DFT results

Q: What does transition-state theory on rev-vdW-DF2//r2SCAN+rVV10 (no better than guessing on published processes) give for the initial uptake of tricarbonyl(2,3-dimethylbutadiene)ruthenium after the inhibitor aniline (100 Pa; a layer with a one-molecule gap in each cell wherever it stays) on bare TiN(100) versus amorphous Si3N4 with 4.3 NH2 and 4.3 NH per nm² (precursor at 10 Pa) (remark: this method missed its lab check on sticking probabilities; first steps on ideal surfaces, not a film's selectivity; one patch of a glass that a learned potential made; the limits are for a further step that takes 1 s or no time; the slab has a lower form; this approach missed its lab check on selectivity; uptake on TiN(100) is rough)?
A: The lower limit of the base-10 logarithm of the rate of uptake on TiN(100) relative to that on Si₃N₄ at 150 °C is -14.0, the lower limit of the base-10 logarithm of the rate of uptake on TiN(100) relative to that on Si₃N₄ at 250 °C is -11.8, the lower limit of the base-10 logarithm of the rate of uptake on TiN(100) relative to that on Si₃N₄ at 350 °C is -10.3, the upper bound of the log10 uptake-rate ratio of TiN(100) to Si₃N₄ at 150 °C is -1.1, the upper bound of the log10 uptake-rate ratio of TiN(100) to Si₃N₄ at 250 °C is -1.4 and the upper bound of the log10 uptake-rate ratio of TiN(100) to Si₃N₄ at 350 °C is -1.5.